Computed values

AlN (aluminum nitride), hafnium dopant on an aluminum site complexed with an interstitial hydrogen atom, charge -1, spin 1/2, about C1 symmetry, nucleus: Al with 4 N at 1.88 to 1.90 Å, 3.2 Å from the atom with the most spin by r2SCAN on HSE06 geometries (remark: the isotropic part lacks core polarization) => isotropic ²⁷Al hyperfine coupling a 27.8 MHz, axial ²⁷Al hyperfine coupling b (A∥ = a + 2b) 1.15 MHz